First-principles data

With DFT-PBEsol, we obtain for the (1 1 0) facet of body-centered cubic Au (t$_{film}$ = 11.5 Å) a density of states within about 0.2 eV of the Fermi level of 0.308 states/eV per atom.
With DFT-PBEsol, we obtain for the (0001) facet of Ir1 Mn3 [P6$_3$/mmc] (t$_{film}$ = 6.0 Å) (remark: doubtful) a density of states within about 0.2 eV of the Fermi level of 1.662 states/eV per atom.
With PBEsol+SOC, we obtain for SrAlGe [P-6m2] a density of states within about 0.2 eV of the Fermi level of 0.425 states/eV per atom and a mean Fermi velocity of 5.926 10⁵ m/s.
Calculations on the (1 1 0) facet of Al2 Cu1 [Pmmm] (t$_{film}$ = 8.7 Å) with DFT-PBEsol yield a density of states within about 0.2 eV of the Fermi level of 0.411 states/eV per atom.
Calculations on a (110) surface slab of Mg1 O1 (about 12 Å thick, with copper in place of the outermost magnesium) with DFT-PBEsol yield a density of states within about 0.2 eV of the Fermi level of 0.369 states/eV per atom, a spin polarisation near the Fermi level of -35.12 % and a largest spin moment on one atom of 0.350 μB.
Calculations on IrPdGe [P4/nmm] with DFT-PBEsol yield a density of states within about 0.2 eV of the Fermi level of 0.690 states/eV per atom.
Calculations on a (001) surface slab of C1 Nb1 (about 11 Å thick, with titanium in place of the outermost niobium) with DFT-PBE yield a density of states within about 0.2 eV of the Fermi level of 0.424 states/eV per atom.
With DFT-PBE, we obtain for orthorhombic PtSi [Pnma] a density of states within about 0.2 eV of the Fermi level of 0.241 states/eV per atom.